According to RPBE, Rh self-diffusion along the coincidence interface of Rh(111) with N-terminated wurtzite AlN(000-1) (4:3 surface unit cells, twist angle 30°, in-plane strain in AlN of -0.1% and -0.1%) (remark: the same calculation in r2SCAN missed its lab check; an idealized interface; may depend on the cell's width) has an E_m(Rh_i) along [-101], self-interstitial of 0.04 eV and an E_m(Rh_i) along [1-21], self-interstitial of 0.04 eV.